Bis(ethylbenzene)molybdenum adsorbed on a full inhibitor layer of acetic acid (bound by AcOH + OH* → C2H3O2* + H2O; 5.4 per nm²) on amorphous Al$_{2}$O$_{3}$ with 7.2 OH per 100 Å² of surface (1.11 nm² supercell) was studied in r2SCAN+rVV10 (remark: one patch of a glass that a learned potential made; the reference layer relaxed to a lower form; the slab has a lower form), where its closest approach of the molecule's H to any inhibitor O atom equals 2.30 Å, its z-position of the precursor Mo relative to the top heavy atom of the undisturbed layer equals 2.8 Å and its total Bader charge of the adsorbed molecule equals 0.02 e. Within r2SCAN+rVV10, tetrakis(dimethylamido)hafnium adsorbed on a full inhibitor layer of trimethoxy(propyl)silane (bound by Si(nPr)(OMe)3 + H* → SiC5H13O2* + CH4O; 2.8 per nm²) on amorphous SiO2 with 4.1 OH per nm² (1.45 nm² cell) (remark: one patch of a glass that a learned potential made; the slab has a lower form) is found to have a closest approach of the molecule's H to any inhibitor O atom of 2.46 Å, a z-position of the precursor Hf relative to the top heavy atom of the undisturbed layer of 2.6 Å and a total Bader charge of the adsorbed molecule of 0.02 e. Within r2SCAN+rVV10, tricarbonyl(trimethylenemethane)ruthenium adsorbed on a full inhibitor layer of butylphosphonic acid (bound by BuPO3H2 + OH* → PC4H10O3* + H2O; 3.4 per nm²), less one molecule per cell, on amorphous TiO2 with 4.1 OH per nm² (1.46 nm² cell) (remark: a better pose may have been missed; one patch of a glass that a learned potential made; the reference layer relaxed to a lower form) is found to have a closest approach of the molecule's H to any inhibitor O atom of 2.43 Å, a z-position of the precursor Ru relative to the top heavy atom of the undisturbed layer of 2.6 Å and a total Bader charge of the adsorbed molecule of 0.00 e. Within r2SCAN+rVV10, bis(ethylcyclopentadienyl)ruthenium adsorbed on a full inhibitor layer of pivalic acid (bound by tBuCOOH + NH2* → C5H9O2* + NH3; 3.4 per nm²), less one molecule per cell, on amorphous Si$_{3}$N$_{4}$, surface groups: 4.3 NH$_{2}$/nm² + 4.3 NH/nm² (1.16 nm² supercell) (remark: one patch of a glass that a learned potential made; the slab has a lower form) is found to have a closest approach of the molecule's H to any inhibitor O atom of 2.30 Å, a z-position of the precursor Ru relative to the top heavy atom of the undisturbed layer of 0.5 Å and a total Bader charge of the adsorbed molecule of 0.00 e. Within r2SCAN+rVV10, tetrakis(dimethylamido)hafnium adsorbed on a full inhibitor layer of acetic acid (bound by AcOH + OH* → C2H3O2* + H2O; 5.7 per nm²), less one molecule per cell, on wurtzite CoO(0001) with 5.7 bridging OH per nm² (a model of native cobalt oxide) (1.40 nm² supercell) is found to have a closest approach of the molecule's H to any inhibitor O atom of 2.53 Å, a z-position of the precursor Hf relative to the top heavy atom of the undisturbed layer of 2.6 Å and a total Bader charge of the adsorbed molecule of 0.01 e. Tetrakis(dimethylamido)molybdenum adsorbed on a full inhibitor layer of acetic acid (bound by AcOH → C2H3O* + O* + ½ H2; 3.9 per nm²) on clean Mo(110) (1.54 nm² supercell) was studied in r2SCAN+rVV10 (remark: the adsorbed precursor is ionized, so this holds only at about one per cell), where its closest approach of the molecule's H to any inhibitor O atom equals 2.21 Å, its z-position of the precursor Mo relative to the top heavy atom of the undisturbed layer equals 2.8 Å and its total Bader charge of the adsorbed molecule equals 0.47 e. Bis(ethylcyclopentadienyl)ruthenium adsorbed on a full inhibitor layer of acetic acid (bound by AcOH + OH* → C2H3O2* + H2O; 4.5 per nm²) on hydroxylated m-ZrO$_{2}$($\bar{1}$11), bridging OH coverage 4.5 nm⁻² (1.33 nm² supercell) was studied in r2SCAN+rVV10, where its closest approach of the molecule's H to any inhibitor O atom equals 2.42 Å, its z-position of the precursor Ru relative to the top heavy atom of the undisturbed layer equals 2.3 Å and its total Bader charge of the adsorbed molecule equals 0.02 e.